Computed values

r2SCAN + Boltzmann transport with a constant relaxation time predicts that antiperovskite Y3AlC (r2SCAN structure) (remark: this method missed its lab check on Hall coefficients for a constant mean free path; its Fermi surface is small, so slight doping could change this greatly) has a low-field ordinary Hall constant at 295 K (positive if hole-like) of -270 ×10⁻¹⁰ m³/C.